Computed values

gas-phase dissociative electron attachment e⁻ + IrCp(CO)(NCMe) → IrCp(NCMe)⁻ + CO, NCMe: acetonitrile
functional: PBE0-D3(BJ)//ωB97X-D3(BJ)
remark: not checked against measurements
thermodynamic threshold (T = 0 K): 1.30 eV

the gas-phase dissociative electron attachment e⁻ + Ru(NH2)(hfac)(CO)2 → Ru(NH2)(hfac)(CO)⁻ + CO, hfac: hexafluoroacetylacetonato
functional: r2SCAN-D4//ωB97X-D3(BJ)
remark: not checked against measurements
thermodynamic threshold (T = 0 K): -0.66 eV

gas-phase dissociative ionization e⁻ + Se(NH2)(NHtBu) → Se(NH2)⁺ + NHtBu + 2 e⁻
functional: ωB97M-V//ωB97X-D3(BJ)
remark: not checked against measurements; spin-contaminated
thermodynamic threshold (T = 0 K): 10.69 eV

gas-phase ion-pair formation e⁻ + As(iPr)3 → As(iPr)2⁻ + iPr⁺ + e⁻
functional: ωB97M-V//ωB97X-D3(BJ)
remark: not checked against measurements
thermodynamic threshold (T = 0 K): 8.75 eV

gas-phase dissociative electron attachment e⁻ + MgCp(SiMe3) → Mg(SiMe3)⁻ + Cp
functional: B2GP-PLYP-D3(BJ)//ωB97X-D3(BJ)
remark: not checked against measurements
thermodynamic threshold (T = 0 K): 2.79 eV

gas-phase dissociative ionization e⁻ + MoCl3(NMe2) → MoCl3 + NMe2⁺ (rearranged) + 2 e⁻
functional: ωB97M-V//ωB97X-D3(BJ)
remark: not checked against measurements
thermodynamic threshold (T = 0 K): 8.52 eV

gas-phase dissociative ionization e⁻ + AsMe2(NHtBu) → AsMe2⁺ + NHtBu + 2 e⁻
functional: CCSD(T)//ωB97X-D3(BJ)
remark: not checked against measurements
thermodynamic threshold (T = 0 K): 10.63 eV

the gas-phase dissociative ionization e⁻ + SeH(OSiMe3) → SeH + OSiMe3⁺ (rearranged) + 2 e⁻
functional: B2GP-PLYP-D3(BJ)//ωB97X-D3(BJ)
remark: not checked against measurements
thermodynamic threshold (T = 0 K): 8.61 eV

gas-phase dissociative electron attachment e⁻ + Zr(NMe2)3(SMe) → Zr(NMe2)2(SMe)⁻ + NMe2
functional: ωB97M-V//ωB97X-D3(BJ)
remark: not checked against measurements; a ground state's spin is unsure
thermodynamic threshold (T = 0 K): 3.60 eV

the gas-phase dissociative ionization e⁻ + Nb(O)HEt2 → Nb(O)HEt⁺ + C2H5 + 2 e⁻
functional: ωB97M-V//ωB97X-D3(BJ)
remark: not checked against measurements
thermodynamic threshold (T = 0 K): 9.96 eV

the gas-phase dissociative ionization e⁻ + ZrCl3(NiPr2) → ZrCl3 + NiPr2⁺ (rearranged) + 2 e⁻
functional: B2GP-PLYP-D3(BJ)//ωB97X-D3(BJ)
remark: not checked against measurements
thermodynamic threshold (T = 0 K): 8.75 eV

gas-phase dissociative electron attachment e⁻ + SeMePh → SeMe + Ph⁻
functional: B2GP-PLYP-D3(BJ)//ωB97X-D3(BJ)
remark: not checked against measurements
thermodynamic threshold (T = 0 K): 2.12 eV

gas-phase dissociative electron attachment e⁻ + InMe2(iPr-amd) → InMe2⁻ + iPr-amd, iPr-amd: N,N'-diisopropylacetamidinato
functional: r2SCAN-D4//ωB97X-D3(BJ)
remark: not checked against measurements
thermodynamic threshold (T = 0 K): 2.34 eV

gas-phase dissociative ionization e⁻ + LaEt3 → LaEt2⁺ + C2H5 + 2 e⁻
functional: PBE0-D3(BJ)//ωB97X-D3(BJ)
remark: not checked against measurements
thermodynamic threshold (T = 0 K): 7.23 eV

gas-phase dissociative electron attachment e⁻ + MnCp(CO)(N2) → MnCp(CO)⁻ + N2
functional: PBE0-D3(BJ)//ωB97X-D3(BJ)
remark: not checked against measurements; a ground state's spin is unsure
thermodynamic threshold (T = 0 K): -0.37 eV

THF-loss channel leading to W(CO)₅⁻ in gas-phase DEA to W(CO)₅·THF, thf: tetrahydrofuran
functional: PBE0-D3(BJ)//ωB97X-D3(BJ)
remark: not checked against measurements
thermodynamic threshold (T = 0 K): -1.00 eV

gas-phase ion-pair formation e⁻ + CoCp(CO)(py) → CoCp(CO)⁻ + pyridine⁺ + e⁻, py: pyridine
functional: r2SCAN-D4//ωB97X-D3(BJ)
remark: not checked against measurements; a ground state's spin is unsure
thermodynamic threshold (T = 0 K): 8.42 eV

dissociative electron attachment to gas-phase Fe(CO)₄(PF₃) forming PF₃⁻ and Fe(CO)₄
functional: PBE0-D3(BJ)//ωB97X-D3(BJ)
remark: not checked against measurements; the double hybrid and the other functionals disagree; a ground state's spin is unsure
thermodynamic threshold (T = 0 K): 1.75 eV

the gas-phase dissociative ionization e⁻ + Hf(OMe)4(SMe2) → Hf(OMe)3(SMe2)⁺ + OCH3 + 2 e⁻
functional: B2GP-PLYP-D3(BJ)//ωB97X-D3(BJ)
remark: not checked against measurements
thermodynamic threshold (T = 0 K): 9.24 eV

gas-phase dissociative ionization e⁻ + Te(NHMe)(NEtMe) → Te(NHMe)⁺ + NEtMe + 2 e⁻
functional: PBE0-D3(BJ)//ωB97X-D3(BJ)
remark: not checked against measurements; a ground state's spin is unsure
thermodynamic threshold (T = 0 K): 9.44 eV

gas-phase dissociative ionization e⁻ + Zr(OMe)4(NHMe2) → Zr(OMe)3(NHMe2)⁺ + OCH3 + 2 e⁻
functional: PBE0-D3(BJ)//ωB97X-D3(BJ)
remark: not checked against measurements
thermodynamic threshold (T = 0 K): 8.75 eV

ZrCl₃(hmds) + e⁻ → ZrCl₃ + hmds⁻ DEA channel in the gas phase, hmds: bis(trimethylsilyl)amido
functional: r2SCAN-D4//ωB97X-D3(BJ)
remark: not checked against measurements
thermodynamic threshold (T = 0 K): 1.98 eV

the gas-phase ion-pair formation e⁻ + Mg(NH2)(NHtBu) → Mg(NHtBu)⁺ (rearranged) + NH2⁻ + e⁻
functional: PBE0-D3(BJ)//ωB97X-D3(BJ)
remark: not checked against measurements
thermodynamic threshold (T = 0 K): 9.53 eV

gas-phase dissociative electron attachment e⁻ + Hf(vinyl)(NMe2)3 → Hf(NMe2)3⁻ + C2H3
functional: PBE0-D3(BJ)//ωB97X-D3(BJ)
remark: not checked against measurements
thermodynamic threshold (T = 0 K): 3.66 eV

F-atom loss on electron ionization of gaseous HfF₄(C₂H₄) (products: HfF₃(C₂H₄)⁺ + F + 2 e⁻)
functional: CCSD(T)//ωB97X-D3(BJ)
remark: not checked against measurements
thermodynamic threshold (T = 0 K): 13.28 eV

the gas-phase dissociative ionization e⁻ + Bi(NMe2)2 → Bi(NMe2) + NMe2⁺ (rearranged) + 2 e⁻
functional: ωB97M-V//ωB97X-D3(BJ)
remark: not checked against measurements; a ground state's spin is unsure
thermodynamic threshold (T = 0 K): 7.19 eV

gas-phase dissociative electron attachment e⁻ + NbCl4(OiPr) → NbCl3(OiPr)⁻ + Cl
functional: r2SCAN-D4//ωB97X-D3(BJ)
remark: not checked against measurements
thermodynamic threshold (T = 0 K): 1.77 eV

gas-phase dissociative ionization e⁻ + P(SiMe3)Cl2 → PCl2 + SiMe3⁺ + 2 e⁻
functional: r2SCAN-D4//ωB97X-D3(BJ)
remark: not checked against measurements
thermodynamic threshold (T = 0 K): 8.96 eV

the gas-phase dissociative electron attachment e⁻ + Ru(CO)(tBu-dad) → Ru(CO)⁻ + tBu-dad, tBu-dad: 1,4-di-tert-butyl-1,4-diazabutadiene
functional: PBE0-D3(BJ)//ωB97X-D3(BJ)
remark: not checked against measurements; a ground state's spin is unsure
thermodynamic threshold (T = 0 K): 1.72 eV

gas-phase dissociative ionization e⁻ + AsH(NEtMe)2 → As(NEtMe)2⁺ + H + 2 e⁻
functional: CCSD(T)//ωB97X-D3(BJ)
remark: not checked against measurements
thermodynamic threshold (T = 0 K): 8.53 eV

gas-phase dissociative electron attachment e⁻ + SbCl2(NEtMe) → SbCl(NEtMe) + Cl⁻
functional: B2GP-PLYP-D3(BJ)//ωB97X-D3(BJ)
remark: not checked against measurements
thermodynamic threshold (T = 0 K): -0.04 eV

the gas-phase dissociative ionization e⁻ + AsMe2(SiMe3) → AsMe2 + SiMe3⁺ + 2 e⁻
functional: CCSD(T)//ωB97X-D3(BJ)
remark: not checked against measurements
thermodynamic threshold (T = 0 K): 9.11 eV